DFT results

At the HSE06 hybrid DFT level, orthorhombic RuF₂Cl₂ (Cmmm, no. 65) (in the unit cell of RuF₂Br₂) shows a largest local magnetic moment (spin contribution) of 1.343 μ_B. At the HSE06+D3(BJ) level, rhombohedral Cu₂MoCl₆ (R3, no. 146) shows a largest local magnetic moment (spin contribution) of 1.765 μ_B.